formula & space group & system & theory & remark & result \\
\hline
CsErZnO3 & Cmcm & - & r²SCAN & - & theoretical density 6.45 g/cm³; decomposition energy ΔE_d (compound minus competing phases) 24 meV/atom \\
SbTe2 & P-3m1, #164 & (11-22) surface plane & r2SCAN+D4 & perhaps lowered by a distortion & surface energy σ 0.2 J m-2 \\